Simulation summary

DFT (PBEsol) run on zirconium tungsten telluride ZrWTe8 (P422), (100) facet, 13.0 Å thick film finished: theoretical E_gap = 0.00 eV
hybrid DFT (HSE06) run on MgAgAs-type PtTiGe(110) surface, 8.4 Å thick film (remark: doubtful: the step to a band edge, which was taken from another method's bands, may not hold here) finished: theoretical lowest direct band-gap energy E_dir = 0.338 eV
DFT (PBEsol) run on InB2P2As (I-4m2), neutral P vacancy, 30-atom cell, from the pure elements finished: formation enthalpy = 1.22 eV
DFT (PBEsol) run on potassium gold arsenide K2AuAs (Cmcm) (remark: doubtful) finished: hole conductivity effective mass (directional harmonic mean) = 1.395 m_0
DFT (LDA) run on ordered WSe1.25Te0.75 (P3m1) (remark: doubtful: it includes the strain energy of another functional's geometry) finished: formation energy per atom = -0.38 eV per atom
DFT (PBEsol) run on anatase TiO2 (I41/amd), (110) surface, 6.7 Å film finished: surface formation energy = 1.37 J m⁻²; vs expt.: TiO2 (anatase, I41/amd): mean surface energy 0.7 J/m²
DFT (PBE) run on Pb6SSe5 (P2/m), substitutional indium impurity at the lead site (In_Pb) (site 2 of 4), dopant: In, 16.7% finished: unit cell dimension a = 7.540 Å, lattice parameter b = 4.324 Å, c = 10.64 Å, average bond length at the dopant site (6 nearest neighbors) = 3.015 Å, relative change in mean atomic volume = -2.242 %
DFT (PBEsol) run on strontium iron oxide SrFe2O3 (Cmmm), (100) facet, 7.7 Å thick film finished: density of states within about 0.2 eV of the Fermi energy = 0.589 states/eV per atom, spin polarization near the Fermi level = -92.58 %, maximum local spin moment = 2.928 μB
DFT (r2SCAN) run on ordered Hf0.5Ti0.5O2(001) surface (C2/m), 12.9 Å thick film finished: ionization energy = 7.02 eV
MACE-MPA-0+D3(BJ) (machine-learned potential) run on spinel cadmium gallate, neutral oxygen-site vacancy (V_O), 28 atoms per supercell, pure elements as reference finished: formation enthalpy = 4.31 eV
DFT (PBEsol) run on TiGeO4 (I41/a), neutral titanium on the germanium site (Ti_Ge), 24 atoms per supercell, pure elements as reference finished: formation enthalpy = -4.06 eV
PET-MAD-S 1.6 (machine-learned potential) run on hcp platinum(10-10) surface, 7.2 Å thick film finished: surface formation energy = 1.39 J m⁻²; vs expt.: Pt (Fm-3m): mean surface energy 2.28 J/m² (solid at melting point)
hybrid DFT (HSE06) run on cadmium selenide, (10-10)-oriented film, with a thickness of about 11 Å finished: theoretical lowest direct band-gap energy E_dir = 2.077 eV
DFT (PBEsol) run on ReLiSrBaO6 (F-43m) finished: mean atomic volume = 12.6 Å3/atom
DFT (r2SCAN) run on ScAgGe (P-62m), (10-10) surface, 3.9 Å film finished: surface formation energy = 1.43 J m⁻²
PET-OMat-S+D3(BJ) (machine-learned potential) run on Ti2N2ClBr (R3m), neutral Ti vacancy (site 2 of 2), 24-atom cell, from the pure elements finished: formation enthalpy = 9.97 eV
DFT (PBE) run on indium gallium aluminum oxide In2GaAlO6 (R3), neutral aluminum-site vacancy (V_Al), 40 atoms per supercell, pure elements as reference (remark: doubtful) finished: formation enthalpy = 12.11 eV
DFT (PBEsol) run on GaAl2 intermetallic (C2/c) finished: mean atomic volume = 16.7 Å3/atom
PBE+D3(BJ) run on ordered NbSe1.75Te0.25 (P3m1), substitutional antimony impurity at the niobium site (Sb_Nb) (site 4 of 4), 1 of 12 replaced finished: density of states within about 0.4 eV of the Fermi energy = 0.685 states/eV per atom
DFT (PBEsol) run on TiCoCu2 intermetallic (Pmmm), (110) facet, 8.7 Å thick film (remark: doubtful) finished: net magnetic moment μ = 0.05 μB per atom
DFT (LDA) run on calcium zinc fluoride CaZnF4 (I41/a) finished: theoretical lowest direct band-gap energy E_dir = 4.844 eV
DFT (r2SCAN) run on PdAl2 intermetallic (Fm-3m), (311) facet, 7.1 Å thick film finished: mean nearest-neighbour distance = 2.485 Å, slab thickness between the outermost nuclei = 5.922 Å, closest atom–atom distance = 2.466 Å
DFT (r2SCAN) run on FeSr2O3Cl(100) surface (P4/nmm), 9.7 Å thick film (remark: not the ground state; doubtful: differences from other cells or methods may come from unequal k-meshes, smearings or other settings) finished: maximum local spin moment = 3.572 μB
EAM (force field) run on L10 NiFe (P4/mmm), (101) surface, 12.1 Å film finished: surface formation energy = 1.76 J m⁻²
DFT (LDA) run on indium tungsten oxide InWO3 (Pm-3m) finished: theoretical E_gap = 0.00 eV
DFT (LDA) run on ordered InTe0.5Se0.5 (Cm) (remark: doubtful: the gap is so narrow that the bands may be crossed or inverted) finished: theoretical lowest direct band-gap energy E_dir = 0.103 eV
DFT (LDA) run on NiSi (Pmmn), (001) surface, 18.7 Å film finished: density of states within about 0.2 eV of the Fermi energy = 0.358 states/eV per atom
DFT (r2SCAN) run on lithium titanium oxide LiTi2O4 (I41/amd), neutral titanium-site vacancy (V_Ti), 28-atom simulation cell finished: mean outward displacement of first-shell atoms from the defect site = 0.183 Å, displacement d_max of the most displaced host atom = 0.251 Å
PET-OMAD-S (machine-learned potential) run on tungsten molybdenum silicide WMo2Si6 (C222), (001) facet, 6.6 Å thick film finished: surface formation energy = 1.96 J m⁻²
PW91 run on palladium(II) selenide (P63/mmc) finished: theoretical E_gap = 0.00 eV; vs expt.: PdSe (B34, P42/m): band gap 0.2 eV (polycrystal, thermal gap, n-type)
DFT (PBE) run on MgCr2O4 (I41/amd), neutral Cr vacancy, 28-atom cell finished: mean outward displacement of first-shell atoms from the defect site = 0.187 Å, displacement d_max of the most displaced host atom = 0.268 Å
DFT (LDA) run on TaTiGe2Si2(110) surface (F222), 4.2 Å thick film finished: mean nearest-neighbour distance = 2.505 Å, slab thickness between the outermost nuclei = 3.096 Å, closest atom–atom distance = 2.467 Å